Simulation summary

- Cu2ScIn5P4S4 (space group I-42m): GGA-PBEsol hole effective mass (harmonic mean over directions) 1.144 m₀